DFT results

GaAl4As5 [I-4m2], +2% uniaxial strain along [110]
functional: vdW-DF
electron band mass: 0.17 m₀

PbHgSnS3 [P3m1]
functional: PBEsol
calculated density: 7.444 g/cm^3
nearest-neighbor distance averaged over all atoms: 2.824 Å
unit-cell edge length a: 4.063 Å
unit-cell parameter c: 9.716 Å
mean distance d_avg of the 6 nearest atoms from the Hg site: 2.780 Å

YScTl2Te4 [P2/m]
functional: vdW-DF-cx
average volume per atom: 32.5 Å³/atom

CdMg3Te4 [Pmm2]
functional: HLE17
electron band mass: 0.22 m₀

GaAl3P4 [Pmm2], (100) in-plane biaxial strain of +1.5%, no out-of-plane cell relaxation
functional: DD-RSH-CAM
calculated Eg^dir: 2.334 eV

Ag2MnSiSe4 [I-4]
functional: HSE06
calculated bandgap energy: 2.21 eV

NbRuCo4 [F-43m]
functional: LDA
remark: doubtful
average volume per atom: 11.5 Å³/atom

Ti2CdI4 [C2/m], (001) in-plane biaxial strain of +1.6%, no out-of-plane cell relaxation
functional: PBEsol
strain energy per atom: 1.330 meV atom⁻¹
mean in-plane stress (negative in compression): 0.646 GPa

C18H4Cl4As4S4 [P-1], -1.5% strain applied along the [001] axis
functional: PET-OMat-S+D3(BJ) (machine-learned potential)
average volume per atom: 15.5 Å³/atom

MgBi2Te4 [R-3m]
functional: HSE06+D3(BJ)
calculated bandgap energy: 1.17 eV

TiVS4 [P-3m1]
functional: MS-B86bl
net spin moment: 0.17 Bohr magnetons per atom

K2TlInSb2 [Cm], cell parameters taken from K2AlInSb2
functional: HSE06
bulk elastic modulus: 27 GPa

Ir3Si2 [P-3m1], (0001) plane strained biaxially by -1%
functional: r²SCAN+rVV10
electronic density of states near the Fermi level (within about 0.2 eV): 0.194 states/eV per atom

Eu2Co3Ge5 [Ibam]
functional: PBE+U
unit-cell edge length a: 9.851 Å
cell length b: 12.19 Å
unit-cell parameter c: 5.799 Å

Pt2NiSn [P4/mmm]
functional: LDA
lowest optical phonon frequency at Γ (imaginary shown as negative): 80.54 1/cm

LuScMn4C4 [F222], +3.6% biaxial strain in the (001) plane
functional: PBEsol
electronic density of states near the Fermi level (within about 0.2 eV): 0.815 states/eV per atom
strain energy per atom: 32.98 meV atom⁻¹
mean in-plane stress (negative in compression): 13.43 GPa

Mg3Pd4Ga2 [P-3m1], (0001) plane strained biaxially by +2.4%
functional: MACE-MPA-0 (machine-learned potential)
strain energy per atom: 11.36 meV atom⁻¹
mean in-plane stress (negative in compression): 4.559 GPa

C10H4Sb2S2 [P21/c]
functional: rVV10
average volume per atom: 13.9 Å³/atom

Rh2Ni7 [Fmmm]
functional: AM05
electronic density of states near the Fermi level (within about 0.2 eV): 1.490 states/eV per atom
degree of spin polarisation around EF: -54.14 %
largest atomic spin magnetic moment: 0.720 μB

Sc2Pt11AuIn2 [I4/mmm]
functional: MGGAC
electronic density of states near the Fermi level (within about 0.4 eV): 0.508 states/eV per atom

MgPbMn2Te4 [R3m]
functional: HSE06
remark: not the ground state
calculated density: 4.870 g/cm^3
nearest-neighbor distance averaged over all atoms: 2.827 Å
unit-cell edge length a: 4.591 Å
unit-cell parameter c: 47.72 Å
mean distance d_avg of the 4 nearest atoms from the Pb site: 3.140 Å

Rb2PbTe2 [Ibam], (001) plane strained biaxially by +1.5%
functional: HSE06
remark: doubtful
electron band mass: 0.95 m₀

RuCuC5N6O [I4mm]
functional: r²SCAN
absorption edge at α = 10 μm⁻¹: 3.280 eV
R(589 nm): 9.645 %
refractive index at a wavelength of 589 nm: 1.901
extinction coefficient κ (λ = 589 nm): 0.013
refractive index at a wavelength of 193 nm: 2.350
extinction coefficient κ (λ = 193 nm): 0.700

Ti3Ru2Ir [P4/mmm]
functional: PBEsol
average volume per atom: 14.3 Å³/atom